optB86b-vdW on r2SCAN geometries run on TiC [Fm-3m], dissolved Be, rich limits set by the pure elements or spontaneous vacancies, ignoring other compounds (remark: the same calculation in r2SCAN missed its lab check; this route is in doubt) finished: equilibrium activation energy for diffusion by the Ti vacancy mechanism, relative to its most stable site (Ti-rich limit) = 10.71 eV, equilibrium activation energy Q for diffusion via Ti vacancies in the C-rich limit, measured from its lowest-energy site = 8.59 eV